First-principles data

Formula	Symmetry	System	Functional	Remark	Defect formation enthalpy ΔH_f [eV]
Ti3VC3	Cmcm	neutral titanium self-interstitial, 28-atom cell, from the pure elements	r2SCAN	-	2.53
YGaAl6N8	P-42m	neutral aluminum-site vacancy (site 2 of 3), 32-atom cell, from the pure elements	OFR2	doubtful: it includes the strain energy of another functional's geometry	8.11
Sn3GeO8	Cm	neutral O vacancy (site 5 of 8), 36-atom cell, from the pure elements	LDA	doubtful: it includes the strain energy of another functional's geometry	3.84
ordered Cd0.25Hg0.75Te	R3m	neutral mercury-site vacancy (site 1 of 3), 32-atom cell, from the pure elements	PBEsol+D3	doubtful: it includes the strain energy of another functional's geometry	2.07
Cs2LaLuS4	P-3m1	neutral hydrogen interstitial, 32-atom cell, from the pure elements	r²SCAN+rVV10	-	1.76
Ga7PAs2Sb4	Imm2	neutral antimony on the arsenic site (site 1 of 2), 28-atom cell, from the pure elements	r2SCAN	-	0.44
YZrAs	I4/mmm	neutral zirconium-site vacancy, 30-atom cell, from the pure elements	PET-MAD-S 1.6 (machine-learned potential)	-	0.91
TiMo6Co	C2/m	neutral molybdenum-site vacancy (next to 3 Co, 10 Mo and 1 Ti), 24-atom cell, from the pure elements	PET-OMat-S (machine-learned potential)	-	2.33
LaZrGe	P4/nmm	neutral zirconium self-interstitial, 24-atom cell, from the pure elements	PBEsol	-	2.01
zinc-blende BePo	F-43m	neutral H interstitial, 32-atom cell, Be-rich	HSE06	doubtful: it includes the strain energy of another functional's geometry	2.43
Ag2MnGeS4	I-4	neutral manganese-site vacancy, 32-atom cell, from the pure elements	r²SCAN+rVV10	-	3.61
Y3PdAl5	P31m	neutral yttrium on the aluminum site (9-fold site), 27-atom cell, from the pure elements	TPSS	doubtful: it includes the strain energy of another functional's geometry	2.97